non-crystalline InGaZnO$_4$, In atom (bonded to 5 O at 2.07 to 2.27 Å), quenched sample no. 6, free of defects by r2SCAN with semicore states (remark: such values missed their lab check, which had only other elements; a learned potential made the glass) -> C_Q(¹¹⁵In) -239 MHz